| formula | symmetry | theory | cell volume per atom [Å^3/atom] |
|---|---|---|---|
| rhombohedral Ag2CaCl6Sr | R3, rhombohedral | r²SCAN | 26.9 |
| tetragonal GeHg2P4Sn | I-4, tetragonal | GGA-PBEsol | 23.5 |